First-principles data

Within r²SCAN, Zr2B [R3m] is found to have a spectral reflectance R(λ) at 450 nm of 51 %, a spectral reflectance R(λ) at 550 nm of 51 %, a spectral reflectance R(λ) at 633 nm of 59 % and a spectral reflectance R(λ) at 650 nm of 60 %.

monoclinic C3 Ti2 Zr2 [C2/m] was studied in r²SCAN, where its spectral reflectance R(λ) at 450 nm equals 41 %, its spectral reflectance R(λ) at 550 nm equals 44 %, its spectral reflectance R(λ) at 633 nm equals 42 % and its spectral reflectance R(λ) at 650 nm equals 42 %.

hexagonal Er1 In1 Zn1 [P6_3/mmc] was studied in r²SCAN, where its spectral reflectance R(λ) at 450 nm equals 45 %, its spectral reflectance R(λ) at 550 nm equals 42 %, its spectral reflectance R(λ) at 633 nm equals 50 % and its spectral reflectance R(λ) at 650 nm equals 53 %.

Within r²SCAN, ZrFeZn4 [F-43m] is found to have a spectral reflectance R(λ) at 450 nm of 52 %, a spectral reflectance R(λ) at 550 nm of 54 %, a spectral reflectance R(λ) at 633 nm of 56 % and a spectral reflectance R(λ) at 650 nm of 57 %.

tetragonal Dy1 Sb1 Sc1 [P4/nmm] was studied in r²SCAN+rVV10, where its spectral reflectance R(λ) at 450 nm equals 38 %, its spectral reflectance R(λ) at 550 nm equals 37 %, its spectral reflectance R(λ) at 633 nm equals 40 % and its spectral reflectance R(λ) at 650 nm equals 40 %.

orthorhombic C2 Nb3 [Fddd] was studied in r²SCAN, where its spectral reflectance R(λ) at 450 nm equals 50 %, its spectral reflectance R(λ) at 550 nm equals 52 %, its spectral reflectance R(λ) at 633 nm equals 52 % and its spectral reflectance R(λ) at 650 nm equals 52 %.

monoclinic Cu1 In1 Se3 Ti1 [P2_1/m] was studied in r²SCAN, where its spectral reflectance R(λ) at 450 nm equals 39 %, its spectral reflectance R(λ) at 550 nm equals 43 %, its spectral reflectance R(λ) at 633 nm equals 43 % and its spectral reflectance R(λ) at 650 nm equals 43 %.

rhombohedral Au1 Ca4 In1 Pb2 [R-3m] was studied in r²SCAN, where its spectral reflectance R(λ) at 450 nm equals 53 %, its spectral reflectance R(λ) at 550 nm equals 66 %, its spectral reflectance R(λ) at 633 nm equals 74 % and its spectral reflectance R(λ) at 650 nm equals 75 %.

Within r²SCAN, orthorhombic Al5 Pt3 Sr1 [Cmcm] is found to have a spectral reflectance R(λ) at 450 nm of 40 %, a spectral reflectance R(λ) at 550 nm of 59 %, a spectral reflectance R(λ) at 633 nm of 70 % and a spectral reflectance R(λ) at 650 nm of 70 %.

orthorhombic Co1 Cu1 Ni1 S4 [Imma] was studied in r²SCAN, where its spectral reflectance R(λ) at 450 nm equals 48 %, its spectral reflectance R(λ) at 550 nm equals 47 %, its spectral reflectance R(λ) at 633 nm equals 44 % and its spectral reflectance R(λ) at 650 nm equals 44 %.

Within r²SCAN, orthorhombic Al1 In1 Mg1 Y1 [Pmmm] is found to have a spectral reflectance R(λ) at 450 nm of 65 %, a spectral reflectance R(λ) at 550 nm of 64 %, a spectral reflectance R(λ) at 633 nm of 61 % and a spectral reflectance R(λ) at 650 nm of 60 %.

orthorhombic B1 Ga1 Ir1 [Cmcm] was studied in r²SCAN, where its spectral reflectance R(λ) at 450 nm equals 44 %, its spectral reflectance R(λ) at 550 nm equals 45 %, its spectral reflectance R(λ) at 633 nm equals 46 % and its spectral reflectance R(λ) at 650 nm equals 46 %.